Simulation summary

CdSnAs2 in Cm, on the lattice of HgSnAs2 by r2SCAN meta-GGA => average nearest-neighbor distance 2.612 angstrom, average distance from the Cd site to its 4 nearest neighbors 2.634 angstrom
Pb3Zn2S2Te3 in Imm2, on the lattice of Cd3Zn2S2Te3 by r2SCAN meta-GGA => average nearest-neighbor distance 2.560 angstrom, average distance from the Pb site to its 4 nearest neighbors 2.861 angstrom